{"formula": "ZrCuSiAs-type LaZnAsO", "case": "As_O defect, under the most favorable growth conditions for the defect", "xc": "r²SCAN with HSE06 band edges", "remark": "further charges may be stable", "formation energy with Fermi level at valence band top (charge +1) [eV]": 3.72, "formation energy with Fermi level at valence band top (charge -1) [eV]": 4.82}
{"formula": "AgPO3", "sg": "P21/c", "case": "interstitial H, in the growth that favours it most", "xc": "r²SCAN with HSE06 band edges", "formation energy with Fermi level at valence band top (charge +1) [eV]": -0.88, "formation energy with Fermi level at valence band top (charge -1) [eV]": 4.49}
{"formula": "Cu₂ZnSiTeS₃", "sg": "Cm", "case": "N_S defect, Wyckoff 2a (0.86, 0, 0.71), at the chemical potential limit that most favors the defect", "xc": "r²SCAN with HSE06 band edges", "remark": "further charges may be stable", "formation energy with Fermi level at valence band top (charge -1) [eV]": 3.06}
{"formula": "ordered W₀.₅Mo₀.₅Se₂", "sg": "P6̄m2", "case": "W_Mo defect, under the most favorable growth conditions for the defect", "xc": "r²SCAN+rVV10 with HSE06 band edges", "formation energy with Fermi level at valence band top (charge 0) [eV]": 0.03}
{"formula": "cerussite (PbCO3)", "sg": "Pnma", "case": "Sr on Pb's site, in the growth that favours it most", "xc": "r²SCAN with HSE06 band edges", "formation energy with Fermi level at valence band top (charge 0) [eV]": 0.01}
{"formula": "ordered CdTe₀.₂₅Se₀.₇₅", "sg": "Pmm2", "case": "F_Se defect, 1d site at (0.5, 0.5, 0.28), at the chemical potential limit giving the lowest defect formation energy", "xc": "r²SCAN+rVV10 with HSE06 band edges", "formation energy with Fermi level at valence band top (charge +1) [eV]": 0.21, "formation energy with Fermi level at valence band top (charge 0) [eV]": 1.48, "formation energy with Fermi level at valence band top (charge -1) [eV]": 2.88}
{"formula": "SrMg₂Bi₂", "sg": "P3̄m1", "case": "Mg_Sr defect, under the most favorable growth conditions for the defect", "xc": "r²SCAN+rVV10 with HSE06 band edges", "formation energy with Fermi level at valence band top (charge 0) [eV]": 0.30}
{"formula": "Zr3N4", "sg": "Pnma", "case": "P on N's site, site 4c at 0.36 0.25 0.48, in equilibrium with the phases into which the crystal would decompose", "xc": "r²SCAN with HSE06 band edges", "formation energy with Fermi level at valence band top (charge +2) [eV]": 1.42, "formation energy with Fermi level at valence band top (charge +1) [eV]": 2.31, "formation energy with Fermi level at valence band top (charge 0) [eV]": 2.23}